Relaxed structures from a DFT study of Sn on Ga's site at the threading edge (a-type) dislocation in GaN (P63mc)

They can include metastable forms and reference structures, such as a clean host or a free molecule. Learned potentials proposed many of the starting structures, and made any amorphous part.

The defect in the dipole's cell (Ga339N340Sn, charge +1), relaxed in r2SCAN:
680
Lattice="27.1075 0 -0.0001 1.6682 27.6389 -0.0003 0 0 10.3674" pbc="T T T"
Ga 18.433 19.734 0.002
Ga 26.945 19.889 0.008
Ga 2.922 20.057 -0.001
Ga 24.829 22.514 -0.001
Ga 17.423 22.607 0.007
Ga 22.842 25.104 0.012
Ga 19.335 25.193 0.014
Ga 26.288 25.27 0.006
Ga 2.58 25.449 0
Ga 21.216 19.096 0.128
N 19.522 5.622 1.95
N 18.032 8.434 1.94
N 21.162 8.375 1.94
N 24.298 8.409 1.94
N 27.409 8.536 1.939
N 14.94 8.578 1.938
N 3.332 8.758 1.931
N 11.925 8.795 1.928
N 6.153 9.164 1.882
N 9.111 9.185 1.879
N 19.641 11.182 1.932
N 22.705 11.16 1.932
N 16.606 11.325 1.933
N 25.756 11.265 1.933
N 1.648 11.486 1.932
N 13.616 11.541 1.93
N 4.58 11.794 1.916
N 10.684 11.823 1.914
N 7.63 11.929 1.91
N 21.18 13.925 1.922
N 24.206 13.983 1.926
N 18.17 14.06 1.927
N 27.186 14.217 1.931
N 15.197 14.299 1.931
N 3.048 14.483 1.93
N 12.221 14.526 1.927
N 6.091 14.638 1.926
N 9.175 14.65 1.925
N 22.69 16.672 1.914
N 19.708 16.764 1.918
N 25.633 16.93 1.928
N 16.769 17.054 1.93
N 1.499 17.198 1.937
N 13.773 17.258 1.933
N 4.544 17.359 1.935
N 7.634 17.42 1.934
N 10.724 17.385 1.933
N 21.248 19.482 1.893
N 24.036 19.612 1.908
N 18.42 19.797 1.93
N 26.971 19.903 1.945
N 15.411 19.981 1.936
N 2.933 20.065 1.941
N 12.329 20.11 1.939
N 6.058 20.155 1.941
N 9.201 20.17 1.94
N 24.892 22.489 1.948
N 28.198 22.691 1.95
N 10.862 22.875 1.95
N 19.457 0.159 1.965
N 22.81 0.167 1.966
N 16.07 0.298 1.961
N 26.219 0.323 1.961
N 2.522 0.507 1.961
N 12.677 0.485 1.961
N 5.922 0.67 1.965
N 9.286 0.664 1.965
N 17.824 2.92 1.957
N 21.139 2.875 1.956
N 24.462 2.921 1.957
N 0.731 3.062 1.958
N 14.468 3.061 1.957
N 4.149 3.256 1.962
N 11.066 3.26 1.962
N 7.61 3.45 1.976
N 22.777 5.616 1.95
N 16.257 5.706 1.952
N 26.054 5.689 1.952
N 2.273 5.847 1.956
N 12.947 5.87 1.955
N 5.691 6.12 1.967
N 9.539 6.144 1.966
N 20.724 22.403 2.007
N 17.406 22.591 1.957
N 4.36 22.828 1.951
N 14.117 22.773 1.95
N 7.615 22.894 1.95
N 22.805 25.019 1.983
N 19.339 25.176 1.972
N 26.276 25.224 1.969
N 2.577 25.416 1.96
N 15.94 25.361 1.959
N 12.582 25.535 1.958
N 5.937 25.562 1.958
N 9.26 25.607 1.958
Ga 19.473 2.019 2.587
Ga 22.806 2.026 2.588
Ga 16.114 2.144 2.587
Ga 26.181 2.164 2.589
Ga 2.479 2.346 2.591
Ga 12.727 2.33 2.589
Ga 5.908 2.528 2.594
Ga 9.309 2.525 2.593
Ga 21.147 4.721 2.585
Ga 17.869 4.767 2.585
Ga 24.431 4.765 2.586
Ga 0.647 4.897 2.587
Ga 14.561 4.901 2.584
Ga 4.039 5.091 2.592
Ga 11.181 5.1 2.589
Ga 7.607 5.315 2.628
Ga 16.435 7.546 2.585
Ga 19.578 7.463 2.585
Ga 22.741 7.456 2.586
Ga 25.898 7.527 2.587
Ga 1.908 7.669 2.588
Ga 13.339 7.694 2.586
Ga 4.929 7.882 2.587
Ga 10.335 7.904 2.585
Ga 21.167 10.207 2.585
Ga 24.262 10.241 2.586
Ga 18.081 10.268 2.585
Ga 15.039 10.418 2.584
Ga 27.325 10.372 2.586
Ga 3.221 10.596 2.582
Ga 12.049 10.634 2.579
Ga 6.137 10.955 2.58
Ga 9.135 10.972 2.579
Ga 19.639 13.003 2.582
Ga 22.707 12.978 2.584
Ga 25.761 13.09 2.585
Ga 16.614 13.158 2.582
Ga 1.645 13.322 2.582
Ga 13.636 13.383 2.579
Ga 4.61 13.604 2.584
Ga 10.666 13.632 2.582
Ga 7.637 13.725 2.582
Ga 21.174 15.728 2.578
Ga 24.229 15.789 2.584
Ga 18.157 15.883 2.579
Ga 27.202 16.045 2.585
Ga 15.204 16.141 2.58
Ga 3.069 16.306 2.587
Ga 12.213 16.35 2.583
Ga 6.105 16.453 2.585
Ga 9.171 16.466 2.584
Ga 22.656 18.468 2.575
Ga 19.755 18.591 2.572
Ga 25.6 18.739 2.592
Ga 16.848 18.896 2.582
Ga 1.455 19.027 2.592
Ga 13.83 19.09 2.584
Ga 4.522 19.185 2.587
Ga 7.634 19.246 2.585
Ga 10.748 19.212 2.584
Ga 19.009 21.577 2.554
Ga 26.661 21.709 2.596
Ga 15.697 21.799 2.574
Ga 2.774 21.887 2.586
Ga 12.456 21.938 2.581
Ga 6.007 21.984 2.584
Ga 9.232 22.001 2.583
Ga 21.01 24.206 2.592
Ga 24.611 24.312 2.604
Ga 17.581 24.425 2.581
Ga 28.041 24.515 2.592
Ga 14.214 24.607 2.584
Ga 4.294 24.66 2.587
Ga 7.608 24.73 2.586
Ga 10.902 24.712 2.585
Ga 22.798 26.912 2.592
Ga 19.396 27.025 2.583
Ga 26.221 27.069 2.591
Ga 15.998 27.203 2.586
Ga 2.528 27.251 2.59
Ga 5.921 27.405 2.589
Ga 12.614 27.381 2.587
Ga 9.269 27.454 2.588
Ga 7.638 8.444 2.71
Ga 23.643 21.271 2.73
N 16.115 2.168 4.549
N 26.18 2.193 4.55
N 21.148 4.734 4.543
N 17.873 4.78 4.543
N 24.428 4.782 4.543
N 0.641 4.919 4.544
N 14.568 4.918 4.544
N 16.445 7.541 4.53
N 19.581 7.463 4.532
N 22.739 7.457 4.533
N 25.89 7.526 4.531
N 1.89 7.661 4.526
N 13.361 7.681 4.525
N 4.896 7.857 4.516
N 10.373 7.875 4.514
N 7.642 8.148 4.503
N 21.167 10.2 4.526
N 24.266 10.233 4.527
N 18.077 10.257 4.526
N 15.035 10.4 4.524
N 27.333 10.357 4.526
N 3.231 10.576 4.521
N 12.043 10.614 4.519
N 6.154 10.911 4.498
N 9.122 10.93 4.496
N 19.632 12.99 4.519
N 22.713 12.968 4.52
N 16.601 13.139 4.521
N 25.777 13.073 4.522
N 1.664 13.302 4.524
N 13.622 13.361 4.522
N 4.628 13.58 4.516
N 10.653 13.609 4.514
N 7.638 13.704 4.51
N 21.173 15.709 4.507
N 24.249 15.769 4.513
N 18.145 15.863 4.513
N 27.215 16.028 4.525
N 15.196 16.12 4.523
N 3.081 16.289 4.526
N 12.204 16.332 4.523
N 6.111 16.44 4.523
N 9.168 16.453 4.522
N 22.698 18.419 4.486
N 19.741 18.549 4.493
N 25.587 18.731 4.523
N 16.859 18.877 4.523
N 1.449 19.015 4.535
N 13.834 19.077 4.53
N 4.52 19.178 4.533
N 7.634 19.24 4.532
N 10.749 19.205 4.531
N 18.985 21.578 4.541
N 15.702 21.801 4.542
N 2.762 21.895 4.546
N 12.461 21.942 4.541
N 6.003 21.991 4.542
N 9.233 22.007 4.541
N 14.217 24.626 4.549
N 7.608 24.747 4.548
N 10.903 24.728 4.548
N 19.473 2.036 4.552
N 22.807 2.045 4.551
N 2.478 2.378 4.553
N 12.727 2.359 4.553
N 9.307 2.546 4.562
N 5.909 2.551 4.563
N 4.035 5.117 4.554
N 11.187 5.123 4.553
N 7.61 5.324 4.587
N 23.449 21.336 4.575
N 26.619 21.718 4.557
N 21.015 24.237 4.567
N 24.607 24.325 4.571
N 17.581 24.45 4.554
N 28.032 24.536 4.556
N 4.29 24.681 4.55
N 22.798 26.923 4.563
N 19.397 27.054 4.552
N 26.22 27.097 4.555
N 15.998 27.232 4.552
N 2.527 27.282 4.553
N 5.922 27.431 4.554
N 12.612 27.405 4.554
N 9.269 27.475 4.554
Ga 19.454 0.192 5.181
Ga 22.816 0.202 5.18
Ga 16.061 0.336 5.181
Ga 26.225 0.363 5.182
Ga 2.527 0.544 5.181
Ga 12.67 0.52 5.18
Ga 5.923 0.695 5.18
Ga 9.284 0.688 5.179
Ga 17.822 2.946 5.176
Ga 21.139 2.899 5.177
Ga 24.465 2.95 5.177
Ga 0.733 3.096 5.177
Ga 14.466 3.092 5.176
Ga 4.151 3.292 5.177
Ga 11.064 3.294 5.176
Ga 7.611 3.461 5.178
Ga 19.523 5.633 5.174
Ga 22.777 5.628 5.174
Ga 16.261 5.717 5.171
Ga 26.051 5.703 5.172
Ga 2.268 5.862 5.168
Ga 12.952 5.881 5.166
Ga 5.694 6.147 5.164
Ga 9.534 6.174 5.162
Ga 18.033 8.426 5.175
Ga 21.162 8.371 5.175
Ga 24.298 8.403 5.176
Ga 27.407 8.524 5.176
Ga 14.944 8.562 5.174
Ga 3.327 8.737 5.175
Ga 11.935 8.772 5.172
Ga 6.188 9.107 5.154
Ga 9.083 9.129 5.151
Ga 22.708 11.146 5.176
Ga 19.635 11.166 5.175
Ga 25.768 11.246 5.177
Ga 16.596 11.304 5.174
Ga 1.662 11.462 5.174
Ga 13.606 11.517 5.171
Ga 4.604 11.764 5.169
Ga 10.666 11.794 5.167
Ga 7.633 11.903 5.166
Ga 21.176 13.901 5.175
Ga 18.156 14.036 5.174
Ga 24.221 13.956 5.178
Ga 27.208 14.191 5.176
Ga 15.18 14.273 5.172
Ga 3.071 14.458 5.175
Ga 12.204 14.501 5.173
Ga 6.102 14.62 5.174
Ga 9.169 14.633 5.173
Ga 22.699 16.625 5.173
Ga 19.697 16.722 5.173
Ga 25.65 16.906 5.181
Ga 16.756 17.029 5.174
Ga 1.516 17.174 5.18
Ga 13.763 17.235 5.176
Ga 4.555 17.344 5.179
Ga 7.636 17.409 5.177
Ga 10.718 17.371 5.177
Ga 24.019 19.606 5.186
Ga 18.438 19.764 5.181
Ga 26.965 19.885 5.184
Ga 15.419 19.965 5.18
Ga 2.933 20.058 5.183
Ga 12.332 20.102 5.179
Ga 6.06 20.153 5.18
Ga 9.202 20.168 5.178
Ga 24.863 22.488 5.19
Ga 17.377 22.616 5.183
Ga 28.194 22.704 5.184
Ga 4.361 22.843 5.181
Ga 14.113 22.786 5.179
Ga 7.616 22.906 5.179
Ga 10.862 22.886 5.178
Ga 22.813 25.057 5.19
Ga 19.311 25.23 5.188
Ga 26.284 25.264 5.187
Ga 15.929 25.395 5.182
Ga 2.582 25.45 5.183
Ga 5.94 25.587 5.18
Ga 9.26 25.627 5.18
Ga 12.577 25.558 5.179
Ga 21.258 19.231 5.32
Ga 20.539 22.517 5.304
N 19.455 0.161 7.149
N 22.81 0.168 7.148
N 16.067 0.302 7.146
N 26.217 0.322 7.145
N 2.521 0.506 7.145
N 12.677 0.486 7.145
N 5.921 0.67 7.149
N 9.285 0.664 7.149
N 17.823 2.921 7.141
N 21.139 2.876 7.14
N 24.462 2.921 7.141
N 0.73 3.061 7.141
N 14.467 3.062 7.141
N 4.149 3.255 7.146
N 11.066 3.26 7.146
N 19.522 5.622 7.134
N 22.777 5.616 7.134
N 16.257 5.707 7.135
N 26.054 5.689 7.135
N 2.273 5.847 7.14
N 12.946 5.87 7.139
N 9.538 6.144 7.15
N 18.032 8.433 7.123
N 21.162 8.375 7.124
N 24.298 8.408 7.124
N 27.409 8.536 7.123
N 14.94 8.578 7.122
N 3.332 8.758 7.115
N 11.925 8.795 7.112
N 6.153 9.164 7.066
N 9.111 9.186 7.063
N 19.64 11.181 7.115
N 22.705 11.159 7.116
N 16.606 11.325 7.116
N 25.757 11.265 7.117
N 1.648 11.486 7.116
N 13.616 11.541 7.114
N 4.58 11.794 7.1
N 10.684 11.823 7.098
N 7.63 11.929 7.094
N 21.179 13.922 7.106
N 24.207 13.98 7.109
N 18.171 14.062 7.109
N 27.186 14.218 7.117
N 15.197 14.299 7.114
N 3.048 14.483 7.113
N 12.221 14.526 7.111
N 6.091 14.638 7.109
N 9.175 14.65 7.108
N 22.688 16.66 7.09
N 19.713 16.767 7.096
N 25.631 16.933 7.118
N 16.769 17.054 7.114
N 1.498 17.198 7.121
N 13.773 17.257 7.116
N 4.544 17.359 7.119
N 7.633 17.42 7.118
N 10.724 17.385 7.117
N 21.264 19.519 7.119
N 24.032 19.607 7.117
N 18.418 19.792 7.107
N 26.967 19.901 7.125
N 15.41 19.982 7.12
N 2.93 20.065 7.126
N 12.328 20.11 7.123
N 6.057 20.155 7.125
N 9.2 20.17 7.124
N 17.392 22.593 7.141
N 28.183 22.686 7.142
N 4.355 22.827 7.137
N 14.114 22.773 7.136
N 7.613 22.893 7.135
N 10.86 22.875 7.134
N 2.574 25.414 7.144
N 15.939 25.363 7.145
N 12.581 25.535 7.142
N 5.935 25.561 7.142
N 9.259 25.607 7.142
N 7.61 3.45 7.16
N 5.691 6.12 7.151
N 20.678 22.427 7.167
N 24.855 22.477 7.162
N 22.801 25.025 7.158
N 19.328 25.193 7.152
N 26.271 25.221 7.152
Ga 22.655 18.446 7.746
Ga 19.761 18.592 7.739
Ga 18.993 21.568 7.729
Ga 21.009 24.232 7.738
Ga 19.472 2.021 7.77
Ga 22.806 2.027 7.77
Ga 16.113 2.146 7.771
Ga 26.18 2.163 7.772
Ga 2.478 2.345 7.775
Ga 12.726 2.331 7.773
Ga 5.908 2.528 7.777
Ga 9.309 2.525 7.776
Ga 21.147 4.722 7.769
Ga 17.869 4.768 7.768
Ga 24.431 4.766 7.769
Ga 0.647 4.896 7.77
Ga 14.56 4.901 7.768
Ga 4.039 5.09 7.775
Ga 11.181 5.1 7.773
Ga 7.607 5.315 7.812
Ga 16.435 7.546 7.769
Ga 19.578 7.463 7.769
Ga 22.741 7.456 7.769
Ga 25.898 7.526 7.77
Ga 1.908 7.669 7.771
Ga 13.339 7.694 7.77
Ga 4.929 7.882 7.771
Ga 10.335 7.904 7.769
Ga 21.167 10.206 7.768
Ga 24.262 10.24 7.77
Ga 18.081 10.268 7.768
Ga 15.039 10.418 7.767
Ga 27.326 10.371 7.77
Ga 3.221 10.596 7.766
Ga 12.049 10.634 7.763
Ga 6.137 10.955 7.764
Ga 9.134 10.972 7.762
Ga 19.638 13.002 7.765
Ga 22.708 12.977 7.766
Ga 25.761 13.088 7.768
Ga 16.615 13.159 7.764
Ga 1.645 13.323 7.767
Ga 13.635 13.383 7.763
Ga 4.61 13.604 7.767
Ga 10.666 13.632 7.765
Ga 7.637 13.725 7.766
Ga 21.172 15.724 7.759
Ga 24.229 15.786 7.764
Ga 18.16 15.885 7.757
Ga 27.2 16.048 7.769
Ga 15.204 16.14 7.763
Ga 3.068 16.307 7.77
Ga 12.213 16.35 7.766
Ga 6.105 16.453 7.769
Ga 9.171 16.466 7.768
Ga 25.595 18.747 7.781
Ga 16.848 18.895 7.763
Ga 1.451 19.028 7.773
Ga 13.83 19.09 7.767
Ga 4.52 19.185 7.771
Ga 7.633 19.246 7.769
Ga 10.748 19.212 7.768
Ga 23.481 21.287 7.809
Ga 26.627 21.702 7.772
Ga 15.694 21.799 7.762
Ga 2.765 21.887 7.77
Ga 12.455 21.938 7.766
Ga 6.004 21.984 7.768
Ga 9.231 22 7.767
Ga 24.602 24.313 7.776
Ga 17.58 24.425 7.764
Ga 28.036 24.512 7.773
Ga 14.214 24.608 7.768
Ga 4.292 24.659 7.771
Ga 7.607 24.729 7.77
Ga 10.901 24.712 7.769
Ga 22.799 26.917 7.767
Ga 19.393 27.031 7.773
Ga 26.22 27.067 7.772
Ga 2.527 27.249 7.773
Ga 15.997 27.204 7.771
Ga 5.921 27.404 7.772
Ga 12.613 27.381 7.771
Ga 9.269 27.454 7.772
Ga 7.638 8.444 7.894
N 19.472 2.037 9.735
N 22.81 2.053 9.734
N 16.118 2.161 9.734
N 26.181 2.194 9.733
N 2.478 2.377 9.737
N 12.729 2.355 9.737
N 9.308 2.545 9.746
N 5.91 2.55 9.746
N 21.148 4.734 9.726
N 17.872 4.779 9.727
N 24.43 4.784 9.726
N 0.641 4.92 9.728
N 14.569 4.915 9.728
N 4.035 5.117 9.737
N 11.188 5.122 9.737
N 16.444 7.54 9.714
N 19.581 7.462 9.716
N 22.739 7.457 9.716
N 25.891 7.527 9.715
N 1.89 7.661 9.71
N 13.36 7.679 9.708
N 4.896 7.857 9.7
N 10.372 7.874 9.697
N 7.641 8.148 9.687
N 21.167 10.199 9.71
N 24.266 10.232 9.71
N 18.076 10.255 9.709
N 15.032 10.397 9.708
N 27.333 10.357 9.709
N 3.23 10.579 9.705
N 12.042 10.613 9.703
N 6.153 10.911 9.681
N 9.121 10.93 9.679
N 19.63 12.985 9.702
N 22.714 12.965 9.704
N 16.595 13.132 9.703
N 25.778 13.073 9.705
N 1.66 13.307 9.708
N 13.619 13.36 9.706
N 4.626 13.582 9.699
N 10.652 13.609 9.697
N 7.637 13.705 9.694
N 21.172 15.699 9.692
N 18.129 15.843 9.693
N 24.25 15.764 9.695
N 27.203 16.042 9.709
N 15.19 16.117 9.706
N 3.076 16.292 9.71
N 12.202 16.333 9.707
N 6.108 16.441 9.707
N 9.166 16.453 9.706
N 22.694 18.393 9.657
N 19.697 18.494 9.657
N 25.542 18.769 9.714
N 16.85 18.869 9.707
N 1.429 19.02 9.719
N 13.833 19.077 9.714
N 4.512 19.179 9.717
N 7.631 19.241 9.715
N 10.748 19.205 9.715
N 23.202 21.425 9.734
N 19.031 21.523 9.711
N 26.557 21.715 9.737
N 15.728 21.799 9.73
N 2.742 21.894 9.73
N 12.468 21.942 9.726
N 5.997 21.991 9.726
N 9.233 22.007 9.725
N 21.084 24.26 9.725
N 24.602 24.338 9.749
N 17.603 24.435 9.737
N 28.027 24.534 9.738
N 14.223 24.623 9.733
N 4.288 24.679 9.734
N 7.607 24.746 9.732
N 10.905 24.727 9.732
N 22.808 26.947 9.742
N 19.408 27.031 9.742
N 26.221 27.1 9.738
N 16.003 27.225 9.737
N 2.526 27.281 9.736
N 5.922 27.43 9.738
N 12.614 27.403 9.738
N 9.27 27.474 9.738
N 7.61 5.324 9.771
Ga 12.953 5.879 10.35
Ga 5.694 6.148 10.348
Ga 9.534 6.173 10.346
Ga 6.188 9.107 10.337
Ga 9.083 9.128 10.335
Ga 7.633 11.903 10.35
Ga 19.455 0.194 10.366
Ga 22.823 0.214 10.366
Ga 16.067 0.325 10.365
Ga 26.226 0.365 10.366
Ga 2.527 0.543 10.365
Ga 12.674 0.516 10.364
Ga 5.923 0.694 10.364
Ga 9.285 0.686 10.363
Ga 17.822 2.946 10.361
Ga 21.139 2.9 10.361
Ga 24.468 2.953 10.361
Ga 0.733 3.096 10.361
Ga 14.468 3.088 10.36
Ga 4.151 3.292 10.361
Ga 11.065 3.292 10.359
Ga 7.611 3.461 10.362
Ga 19.523 5.633 10.357
Ga 22.777 5.628 10.358
Ga 16.26 5.716 10.355
Ga 26.052 5.704 10.356
Ga 2.269 5.862 10.352
Ga 18.032 8.424 10.358
Ga 21.161 8.37 10.359
Ga 24.299 8.402 10.359
Ga 27.407 8.524 10.36
Ga 14.943 8.56 10.358
Ga 3.326 8.739 10.358
Ga 11.934 8.771 10.356
Ga 22.709 11.143 10.36
Ga 19.634 11.163 10.359
Ga 25.768 11.246 10.361
Ga 16.593 11.3 10.358
Ga 1.661 11.465 10.358
Ga 13.605 11.516 10.355
Ga 4.603 11.765 10.353
Ga 10.665 11.793 10.351
Ga 21.176 13.891 10.36
Ga 18.149 14.022 10.358
Ga 24.222 13.952 10.363
Ga 27.203 14.198 10.359
Ga 15.177 14.27 10.355
Ga 3.069 14.46 10.36
Ga 12.202 14.501 10.357
Ga 6.101 14.62 10.357
Ga 9.168 14.633 10.356
Ga 22.703 16.603 10.365
Ga 19.678 16.682 10.361
Ga 25.636 16.921 10.362
Ga 16.75 17.021 10.357
Ga 1.511 17.178 10.365
Ga 13.76 17.236 10.36
Ga 4.552 17.345 10.363
Ga 7.634 17.41 10.361
Ga 10.717 17.371 10.36
Ga 23.95 19.622 10.366
Ga 15.419 19.965 10.364
Ga 12.331 20.103 10.363
Ga 6.055 20.153 10.364
Ga 9.201 20.168 10.362
Sn 21.001 22.257 10.363
Ga 28.171 22.704 10.363
Ga 4.353 22.841 10.364
Ga 14.125 22.784 10.362
Ga 7.614 22.905 10.362
Ga 10.865 22.886 10.362
Ga 15.939 25.387 10.365
Ga 5.939 25.586 10.364
Ga 9.261 25.626 10.363
Ga 12.58 25.556 10.363
